Calculated properties

| Formula | Symmetry | Case | Theory | Remark | Overall reaction energy per removed atom [eV] |
|---|---|---|---|---|---|
| alpha-AlF3 (01-12) slab with one surplus AlF3 formula unit on the surface | - | reaction Al* + 3 F* + C2H6(g) → AlF2(C2H5)(g) + HF(g) at the added Al atom (originally bonded to 5 F), cell area 1.92 nm² | ωB97M-V//r²SCAN+rVV10 | r2SCAN+rVV10 missed its lab check on which materials etch | 5.11 |
| InF3(s) | R-3c | etch reaction InF3(s) + CO(g) → InF3(CO)(g) | ωB97M-V//r²SCAN+rVV10 | only r2SCAN+rVV10 has a lab check's verdict | 3.02 |